Computed values

r2SCAN gives Y3Ni4B4N3 (I4/mmm) an intraband plasma frequency of 4.22 eV, a square root of the mean-square Fermi velocity of 4.52 ×10⁵ m/s, an electrical resistivity times electron MFP of 13.1 ×10⁻¹⁶ Ω m², a ħω_p,min of 3.87 eV, a highest plasma frequency ω_p in any direction of 4.38 eV and a ρλ along the most favorable axis of 12.2 ×10⁻¹⁶ Ω m². r2SCAN gives Ti₃Ni₄Bi₄ (I4̄2m, #121) a stiffness matrix element C11 of 183 GPa, a stiffness matrix element C12 of 74.7 GPa, a stiffness matrix element C13 of 72.7 GPa, a stiffness matrix element C33 of 177 GPa, a stiffness matrix element C44 of 54.6 GPa and a stiffness matrix element C66 of 58.2 GPa. r2SCAN+rVV10 predicts that Cs₂KAsBr₆ (Fm3̄m, #225) has an electron band mass of 0.57 m_0. r2SCAN+U predicts that BiMgMn₂O₆ (R3, #146) has a compression modulus of 159 GPa. r2SCAN shifted to the HSE06 gap predicts that LuWO₄Cl (P1̄, #2) has a principal refractive index at 589 nm (47° from b) of 1.91, a principal refractive index at 589 nm (axis inclined 27° to c) of 1.97 and a principal refractive index at 589 nm (48° from b) of 1.98. r2SCAN predicts that TiNbPdAl (P4mm, #99) has a Ti 3d orbital occupancy per atom of 2.8, a barycentre of the filled part of the Ti 3d band referenced to the Fermi energy of -1.45 eV, a Nb 4d orbital occupancy per atom of 4.4, a barycentre of the filled part of the Nb 4d band referenced to the Fermi energy of -1.87 eV, a Pd 4d orbital occupancy per atom of 9.3 and a barycentre of the filled part of the Pd 4d band referenced to the Fermi energy of -4.02 eV. r2SCAN gives Y₃Mg₉Pd₂ (Immm, #71) a V/N of 22.9 A^3/atom. r2SCAN predicts that LaGa6 (P4/nbm) has an avg. Bader charge (La) of 1.36 e and an avg. Bader charge (Ga) of -0.23 e. r2SCAN gives Sc₄IrAu₃ (P4/mmm, #123) an interband contribution to ε_2 at 0.5 eV of 39, an interband contribution to ε_2 at 0.75 eV of 20, an interband contribution to ε_2 at 1 eV of 14, an interband contribution to ε_2 at 1.25 eV of 9.8, an interband contribution to ε_2 at 1.5 eV of 8.4 and an interband contribution to ε_2 at 2 eV of 5.6. r2SCAN gives Zr₄MoAu₃ (P4/mmm, #123) an enthalpy of formation of -0.43 eV per atom. r2SCAN predicts that V₅Rh₄Pt (P4/mmm, #123) has a nearest-neighbour V–Rh distance of 2.63 angstrom and a minimum Pt–Pt interatomic distance of 2.72 angstrom. r2SCAN gives Rb2BeF4 (Pnma) an electron density-of-states effective mass of 0.51 m_0, a N_C (300 K) of 9.1e+18 cm⁻³, an energy separation to the next conduction band of 1.45 eV, a hole mass of 22 m_0, a hole DOS effective mass of 19 m_0 and an effective valence band density of states (300 K) of 2e+21 cm⁻³.